Computed values

GW (G₀W₀@r²SCAN) run on MgLaCuP2 [P3m1], (11-20) surface, 4.1 Å film finished: theoretical VBM–CBM gap = 2.49 eV
optB86b-vdW run on Mg₂Pd₅PtB [I4mm] (remark: doubtful: it includes the strain energy of another functional's geometry) finished: enthalpy of formation = -0.61 eV atom⁻¹